crystal  symmetry  theory  result
La6BiAs3P2  C2/m  r²SCAN+rVV10  number of electrons in occupied 5d states per La atom 1.9; number of electrons in occupied 4f states per La atom 0.2; La 4f-band center vs. EF (occupied states) -1.25 eV; number of electrons in occupied 6s states per Bi atom 1.6; Bi 6s-band center vs. EF (occupied states) -10.00 eV; number of electrons in occupied 6p states per Bi atom 3.7
C19H13ClN2O2  P-1  r²SCAN+rVV10  number of electrons in occupied 2p states per N atom 2.8; normalized first moment of the occupied N 2p projected density of states about the VBM -6.03 eV; number of electrons in occupied 3p states per Cl atom 5.1; normalized first moment of the occupied Cl 3p projected density of states about the VBM -4.15 eV
Rh2PtGa3  P-3m1  r²SCAN  number of electrons in occupied 4p states per Ga atom 2.1; Ga 4p-band center vs. EF (occupied states) -5.07 eV
RbAgH2  I-42d  r²SCAN  number of electrons in occupied 4p states per Rb atom 6.0; normalized first moment of the occupied Rb 4p projected density of states about the VBM -11.84 eV; number of electrons in occupied 4d states per Ag atom 9.9; normalized first moment of the occupied Ag 4d projected density of states about the VBM -3.78 eV; number of electrons in occupied 1s states per H atom 1.5; normalized first moment of the occupied H 1s projected density of states about the VBM -3.36 eV